According to DFT (r2SCAN), CaCo2PtSi2 (space group Imma) has an average Bader volume of Ca of 12.5 Å3, an average Bader volume of Co of 13.8 Å3, an average Bader volume of Pt of 22.5 Å3 and an average Bader volume of Si of 11.9 Å3.